Calculated properties

La3Bi2Te (space group #71), spin-orbit: if heavy / the bands' velocities (r2SCAN, with PBEsol's spin-orbit correction) / Drude plasma frequency from r2SCAN, SOC-corrected where applicable: 3.13 eV
ordered ZrSn0.5Ge0.5Te (space group #129), spin-orbit: if heavy / the bands' velocities (r2SCAN, with PBEsol's spin-orbit correction) / Drude plasma frequency from r2SCAN, SOC-corrected where applicable: 2.09 eV
Ta2CN (space group #194), spin-orbit: if heavy / the bands' velocities (r2SCAN, with PBEsol's spin-orbit correction) / Drude plasma frequency from r2SCAN, SOC-corrected where applicable: 4.46 eV
CaRhIr (space group Cmcm), spin-orbit: if heavy / the bands' velocities (r2SCAN, with PBEsol's spin-orbit correction) / Drude plasma frequency from r2SCAN, SOC-corrected where applicable: 3.82 eV